Computed values

| compound | space group | theory | remark | bulk modulus [GPa] |
|---|---|---|---|---|
| LaIrAl | P-62m | PET-OMat-S (machine-learned potential) | - | 102 |
| tetragonal Ge1 O8 Si1 Sn2 | I-4m2 | HSE06 | - | 219 |
| ThPo2Br2 | C2/m | PBEsol | - | 25 |
| cubic H6 Ir1 Na1 Pb1 | F-43m | MACE-MPA-0 (machine-learned potential) | - | 51 |
| rhombohedral Ag2 Cu5 Ni1 | R3m | SevenNet-l3i5 (machine-learned potential) | - | 128 |
| triclinic C4 Ge2 Pb1 Si3 Sn2 | P1 | PET-OMat-S (machine-learned potential) | - | 88 |
| monoclinic B3 W4 | C2/m | PET-OMat-S (machine-learned potential) | - | 315 |
| Ni12AlAgCu2 | P-1 | SevenNet-l3i5 (machine-learned potential) | - | 194 |
| orthorhombic Hf1 V4 W4 | Imm2 | PET-MAD-S 1.6 (machine-learned potential) | - | 186 |
| tetragonal Co1 Cr1 Pt2 | P4/mmm | r2SCAN | doubtful: the cell isn't fully relaxed | 166 |
| Ga2Te5 | C2/m | BEEF-vdW | - | 10 |
| tetragonal Ga4 Ge1 Sb2 Te1 | I-42m | MACE-MPA-0 (machine-learned potential) | - | 48 |
| monoclinic In1 La2 Sc1 Se6 | Pm | MACE-MPA-0 (machine-learned potential) | - | 37 |
| orthorhombic ordered AlP$_{0.6}$Sb$_{0.4}$ | Imm2 | PET-OMAD-S (machine-learned potential) | - | 68 |
| monoclinic Al1 Lu1 O8 Ta2 | P2 | MACE-MPA-0 (machine-learned potential) | - | 182 |
| Mn2PdPtTe8 | C2/m | PET-OMat-S (machine-learned potential) | - | 43 |